Q: What does transition-state theory on optB88-vdW//r2SCAN+rVV10 give for the reaction O-H* + Ru(EtCp)2 → O-Ru(EtCp)* + EtCpH (Ru(EtCp)2 = bis(ethylcyclopentadienyl)ruthenium) at a full inhibitor layer of (dimethylamino)trimethylsilane (bound by SiMe3(NMe2) + H* → SiC3H9* + C2H7N; 2.5 per nm²), less one molecule per cell, on hydroxylated α-cristobalite SiO$_{2}$(101) (4.9 single silanols/nm²) (in-plane cell area 1.63 nm², pressure of the gas 10 Pa) (remark: not checked against measurements; the separated products may be too high; with estimated vibrations)?
A: The Arrhenius activation energy for desorption of the gaseous product at 250 °C is 1.28 eV and the log10 of the rate coefficient for desorption of the gaseous product in s⁻¹ at 250 °C is 5.4.